DFT results

Crystal, Symmetry, System, Functional, Remark, Result
Ti2CN, I41/amd, "Cu on Ti's site, an ordered alloy", r2SCAN meta-GGA, -, Cu Bader charge 0.68 e; μ(Cu) 0.0 μB; relaxation volume ΔV_rel 1.0 Å^3; minimum Cu-C distance 1.96 Å; minimum Cu-N distance 2.27 Å
Ta4N3 (tantalum nitride), I4/mmm, "interstitial Cu diffusion, alloy with ordered site occupancies", r2SCAN meta-GGA, -, Bader charge of Cu in the lowest-energy configuration -1.25 e; μ(Cu) in the lowest-energy state 0.0 μB; defect relaxation volume in the ground state 11.3 Å^3; minimum Cu-Ta distance in the ground state 2.30 Å
an extra Cu atom in amorphous SrTiO3, -, "charge +1, mean over cells", r2SCAN meta-GGA, a learned potential made the glass, Q_Bader(Cu) at the initial minimum of the migration path 0.58 e; initial-state total magnetic moment for migration 0 μB; shortest interatomic distance to Cu in the initial state of migration 1.79 Å; lattice strain energy of the amorphous network before the migration jump 0.83 eV
one Cu atom on free-standing monolayer 1T-HfS2 with one S vacancy in the upper face, -, where it lands from above, r²SCAN+rVV10, -, net Bader charge of Cu -0.38 e; shortest Cu-Hf distance 2.76 Å
clean Cu(111), -, "surface Cu atom (bonded to 9 Cu, and to Si of the adsorbate; 0.1 Å above the adsorbate-free surface's top heavy atom; one of 2 alike) beside the adsorbed product of the step SiMe3(NMe2) → SiMe3* + NMe2*, areal coverage of 1.14 per square nanometer", r²SCAN on r²SCAN+rVV10 geometries, the product may have lower forms, "ground-state QTAIM charge of Cu 0.00 e; QTAIM charge of Cu in the presence of the core hole, including the hole's charge 0.50 e; range of initial-state Cu 2p3/2 core-level shifts among like atoms (max − min) 0.22 eV"
an extra Cu atom in amorphous Nb2O5, -, "charge +1, mean over cells", r2SCAN meta-GGA, a learned potential made the glass, Bader charge of Cu at the highest-energy point of the migration path 0.84 e; total magnetic moment at the transition state of migration 0 μB; first-neighbor distance of Cu at the saddle point for migration 1.85 Å; strain energy of the amorphous host at the migration saddle point 0.77 eV
copper interstitial in amorphous HfO2, -, "in the +2 charge state, mean over the most stable site of each cell", r2SCAN meta-GGA, a learned potential made the glass, net Bader charge of Cu 1.14 e; total magnetic moment 1 μB
an extra Cu atom in hydrogenated amorphous silicon nitride (SiN:H) with 20% H, -, "charge 0, mean over cells", r2SCAN meta-GGA, the glass is a bond-switching model; charge or spin leaves the guest in some cells, Bader charge of Cu at the highest-energy point of the migration path 0.49 e; total magnetic moment at the transition state of migration 1 μB; first-neighbor distance of Cu at the saddle point for migration 1.77 Å; strain energy of the amorphous host at the migration saddle point 2.35 eV
Nb, Im-3m, "Cu migration by the vacancy mechanism, on Nb's site, paired with a vacancy of Nb", r2SCAN meta-GGA, -, Bader charge of Cu in the lowest-energy configuration -0.98 e; μ(Cu) in the lowest-energy state 0.0 μB; defect relaxation volume in the ground state -14.5 Å^3; minimum Cu-Nb distance in the ground state 2.81 Å
copper interstitial in amorphous Ta36Si14N50, -, "seeded in the largest open-volume sites and relaxed, site-averaged", r2SCAN meta-GGA, a learned potential made the glass, atoms-in-molecules (AIM) charge on Cu in its relaxed site 0.34 e; volume assigned to copper at rest by Bader partitioning of the charge density 12.5 Å^3; local moment on the Cu atom at its resting site 0.0 μB; relaxed NN distance around Cu 1.98 Å
tungsten mononitride, Pm-3m, Cu atom occupying a N lattice site (CuN), r2SCAN meta-GGA, -, Cu Bader charge 0.04 e; μ(Cu) 0.0 μB; relaxation volume ΔV_rel 5.5 Å^3; minimum Cu-N distance 2.21 Å; minimum Cu-W distance 2.55 Å
copper interstitial in amorphous Y2Si2O7, -, "in the +1 charge state, mean over the most stable site of each cell", r2SCAN meta-GGA, a learned potential made the glass, net Bader charge of Cu 0.66 e; total magnetic moment 0 μB